We ran r²SCAN on the recoil ejection of Mg from the surface of hydroxylated MgO(111), with 13.1 bridging OH per nm² (kick along the outward normal to the Mg atom, which has 6 Mg-O bonds to the surface and lies 2.02 Å below the highest atom, 0.91 nm² cell at 0 K) and found that its mean length of its Mg-O bonds to the surface before the kick is 2.06 Å, its pre-recoil Bader charge Q_B of the Mg that receives the kick is 1.67 e and its pre-recoil average Bader net charge of the oxygen atoms bonded to it is -1.56 e.